According to r2SCAN with a full core hole, an O atom (of a hydroxyl; neighbours Zn at 1.92 Å (which has 4 O), Zn at 2.02 Å (4 O), In at 2.34 Å (6 O); H at 1.031 Å; 1.03 Å from the defect) at interstitial H (charge +1; as a hydroxyl; nearest metals Zn at 2.3 Å, Zn at 2.4 Å, Zn at 2.5 Å, In at 2.6 Å and Zn at 2.7 Å) in amorphous In-Zn oxide (In:Zn = 1:2) (remark: such values missed their lab check; a learned potential made the glass; includes a lasting rearrangement of the glass) has an E_onset(with defect) − E_onset(without defect) for the same atom's O K-edge absorption of 1.54 eV and a ΔE_centroid (O K-edge XAS, relative to the same atom without the defect) of 1.15 eV.